elemental silicon (Si), defect pair of a substitutional Pt atom and Na in an interstitial position, spin magnetic moments of 0 and 1 μB in charge states +1 and 0, respectively / DD-r²SCAN (remark: the spin is unsure; other motions may carry the capture; the carrier changes its orbital on the way; such barriers missed their lab check, and real ones can be far lower) / Marcus activation energy for hole capture by the defect in charge state 0 0.23 eV
monoclinic hafnium(IV) oxide, substitutional P impurity at the Hf site, total magnetic moment 0 μB for q = +1 and 1 μB for q = 0, metastable configuration at q = +1 / HISS (remark: one charge is never the lowest (negative U); the carrier changes its orbital on the way; one vibration describes it poorly; the host also self-traps holes; from an extrapolated curve; such barriers missed their lab check, and real ones can be far lower) / Marcus activation energy for hole capture by the defect in charge state 0 0.00 eV
4H-carborundum, carbon–silicon divacancy, h site of Si, k site of C, net magnetization 2 μB in the 0 charge state and 1 μB in the -1 charge state, -1 charge state in a metastable structure / HISS (remark: the spin is unsure; such barriers missed their lab check, and real ones can be far lower) / activation barrier for capture of an electron at charge 0, Marcus model 0.52 eV / Marcus activation energy for hole capture by the defect in charge state -1 2.24 eV
β-gallium sesquioxide, substitutional As impurity at the O site, 4-fold Ga-coordinated O site, mean distance 2.01 Å, total magnetic moment 0 μB for q = +5 and 1 μB for q = +4 / HISS (remark: it has rearranged away from the named sites; the same atoms are lower as another defect; one charge is never the lowest (negative U); an unsure charge correction; the host also self-traps holes; from an extrapolated curve; such barriers missed their lab check, and real ones can be far lower) / Marcus activation energy for hole capture by the defect in charge state +4 0.12 eV
gallium mononitride (GaN), substitutional B impurity at the Ga site, spin magnetic moments of 1 and 0 μB in charge states +1 and 0, respectively / HISS (remark: other motions may carry the capture; from an extrapolated curve; such barriers missed their lab check, and real ones can be far lower) / activation barrier for capture of an electron at charge +1, Marcus model 0.50 eV
beta-trisilicon tetranitride, defect pair of a substitutional C impurity at the Si site and H in an interstitial position, total magnetic moment 1 μB for q = 0 and 0 μB for q = -1, metastable configuration at q = 0 / DD-r²SCAN (remark: it has rearranged away from the named sites; one charge is never the lowest (negative U); such barriers missed their lab check, and real ones can be far lower) / Marcus activation energy for hole capture by the defect in charge state -1 0.51 eV
indium monophosphide (InP), substitutional Ir impurity at the In site, spin magnetic moments of 1 and 2 μB in charge states +1 and 0, respectively / HSE06 (remark: the spin is unsure; such barriers missed their lab check, and real ones can be far lower) / activation barrier for capture of an electron at charge +1, Marcus model 0.31 eV / Marcus activation energy for hole capture by the defect in charge state 0 0.37 eV
sapphire (aluminum(III) oxide), substitutional P impurity at the O site, total magnetic moment 0 μB for q = +3 and 1 μB for q = +2, metastable configuration at q = +2 / DD-r²SCAN (remark: it has rearranged away from the named sites; one charge is never the lowest (negative U); one vibration describes it poorly; such barriers missed their lab check, and real ones can be far lower) / activation barrier for capture of an electron at charge +3, Marcus model 0.96 eV / Marcus activation energy for hole capture by the defect in charge state +2 2.10 eV